Crystal, System, Functional, Remark, Result
"methylated amorphous SiO2 (a model of SiOCH), with 2.8 Si-CH3 and 1.4 OH per nm²", "reaction OH* + pyrrole → NC4H4* + H2O, 1.45 nm² cell", optB88-vdW//r2SCAN+rVV10, r2SCAN+rVV10 missed its lab check on barriers; one patch of a glass that a learned potential made; the slab may have a lower form, activation energy Ea referenced to the adsorbed state 2.05 eV; apparent activation energy relative to the separated reactants 1.24 eV
otherwise H-covered Si(001)-2×1 with rebonded SB steps, "reaction AsH3(g) → AsH2* + H* (dissociative adsorption) at the two atoms of the upper terrace's last dimer (bare Si and bare Si), 4.73 nm² cell", rev-vdW-DF2//r2SCAN+rVV10, r2SCAN+rVV10 missed its lab check on barriers, Ea (relative to the adsorbed state) 0.43 eV; TS energy vs. separated reactants -0.14 eV; ΔE‡_rev 2.15 eV
hydrogen-covered germanium (111) surface, "reaction SiH2Cl2(g) + H* → SiHCl2* + H2(g) (exchange with a surface group; the two bonds swap partners) at a surface Ge atom, 1.25 nm² cell", ωB97M-V//r2SCAN+rVV10, not checked against measurements, "Ea (relative to the adsorbed state) 2.58 eV; TS energy vs. separated reactants 2.30 eV; reverse activation energy from the adsorbed products 2.72 eV; overall reaction barrier, maximum energy rise from any state to a subsequent state, including product desorption 2.58 eV"
hydrogenated a-SiCN containing 39 atom % H (Si36N22C28H54 supercell), "reaction Si-C + HCl → Si-Cl + H-C of one molecule with one Si-C bond, at the bond with the lowest transition state found", r2SCAN+rVV10, "barely checked against measurements; the glass is a bond-switching model; probably about 0.2 eV too low, to judge by coupled cluster on molecules; the molecule may have easier ways to react", activation energy Ea from the lowest-energy pre-reaction state at the bond 0.28 eV
"fully strained Si0.5Ge0.5(001)-(2×1) on the Si lattice, Cl-covered, in-plane strain −2.0%", "reaction SiH4(g) + Cl* → H* + SiH3Cl(g) (exchange with a surface group; the two bonds swap partners) at a surface Si atom, 2.36 nm² cell", HSE06-D3(BJ)//r2SCAN+rVV10, not checked against measurements; one random arrangement of the alloy, "Ea (relative to the adsorbed state) 1.47 eV; TS energy vs. separated reactants 1.29 eV; reverse activation energy from the adsorbed products 1.41 eV; overall reaction barrier, maximum energy rise from any state to a subsequent state, including product desorption 1.47 eV"
"α-Al2O3(0001), hydroxylated, 15.3 bridging OH groups/nm²", "reaction O-AlMeCl* + H2O → O-AlCl(OH)* + CH4 (co-reactant's ligand exchange; following O-H* + AlMe2Cl → O-AlMeCl* + CH4; the grafted Al is bonded to one O and two OH of the surface), 1.37 nm² cell", rev-vdW-DF2//r2SCAN+rVV10, r2SCAN+rVV10 missed its lab check on barriers, Ea (relative to the adsorbed state) 0.68 eV; TS energy vs. separated reactants 0.05 eV; reverse activation energy from the adsorbed products 2.03 eV
"AlN(0001), with NH2 on three in four of the top Al atoms and NH3 on the rest", "etch step *Al + *NH2 + HCl(g) → *Al-Cl + NH3(g) (HCl turning NH2 into NH3), 1.00 nm² cell", RPBE//r2SCAN+rVV10, not checked against measurements; a higher saddle may lie on the way; a lower path may exist; the polar slab has an unscreened field; the saddle covers only a later part of the step; the saddle may be that of another motion, ΔE‡ relative to the initial state of the path 1.14 eV; ETS (relative to separated reactants) 0.68 eV
β-phase Si3N4(0001) covered by 6.0 OH and 6.0 NH per nm², "reaction O-H* + HfCp(NMe2)3 → O-Hf(NMe2)3* + CpH (HfCp(NMe2)3 = (cyclopentadienyl)tris(dimethylamido)hafnium), 1.50 nm² cell", HSE06-D3(BJ)//r2SCAN+rVV10, "r2SCAN+rVV10 missed its lab check on barriers; an approximate top, which may be no true saddle; the slab has a lower form", activation energy Ea referenced to the adsorbed state 1.21 eV; apparent activation energy relative to the separated reactants 0.41 eV
non-crystalline TiO2 with 4.1 surface OH groups per square nanometer, "reaction MoOCl4 → MoOCl3* + Cl*, 1.46 nm² cell", rev-vdW-DF2//r2SCAN+rVV10, r2SCAN+rVV10 missed its lab check on barriers; a lower path may exist; one patch of a glass that a learned potential made, activation energy Ea referenced to the adsorbed state 0.53 eV; apparent activation energy relative to the separated reactants -0.46 eV
clean ruthenium (0001) surface, "reaction Ti(NMe2)4 → Ti(NMe2)3* + NMe2* (dissociative adsorption), 1.01 nm² cell", RPBE//r2SCAN+rVV10, r2SCAN+rVV10 missed its lab check on barriers, Ea (relative to the adsorbed state) 0.80 eV; TS energy vs. separated reactants 1.35 eV; ΔE‡_rev 0.21 eV; effective energy barrier (largest climb from any state to any later state on the path) 1.35 eV
surface-fluorinated monoclinic HfO2(-111) (F coverage: 18.3 atoms/nm²), "ligand transfer F* + SiCl3(CH3) → Cl* + SiFCl2(CH3), which hands Cl to a top Hf atom (originally bonded to 5 F and 3 O), 1.31 nm² cell", r2SCAN+rVV10, "this method missed its lab check on barriers; the starting site has a lower form; the surface is metastable, as it has a lower form", "activation energy Ea, referenced to the adsorbed state 1.04 eV; ETS relative to the separated reactants 0.55 eV; reverse activation energy from the adsorbed products 0.82 eV"